Calculated properties

At the DFT (r2SCAN) level, the point defect V<sub>O</sub><sup>0</sup> in orthorhombic Sm<sub>3</sub>GaO<sub>6</sub> (Cmc2<sub>1</sub>) (O-rich) shows a formation energy of 5.09 eV.
According to hybrid DFT (HSE06), hexagonal SrZnOSe (P6<sub>3</sub>mc) has a formation energy of -1.91 eV/atom.
At the r2SCAN+U level, Ba7LuCu24O32 (Fmmm) shows a volume of 14.4 Å³/atom.
According to hybrid DFT (HSE06), lead-tin yellow type I (Pb<sub>2</sub>SnO<sub>4</sub>) (P4<sub>2</sub>/mbc) has a volume of 17.7 Å³/atom.